DFT results

GaPSe4 (space group P-42c, no. 112) / PET-OMat-S+D3(BJ) (machine-learned potential) (remark: doubtful: it relaxed to a cell whose proportions differ from the given one's by over 8%) / K_0 20 GPa
ZnGa2Te2Se2 (space group C2) / MACE-MPA-0 (machine-learned potential) / formation energy -0.5 eV/atom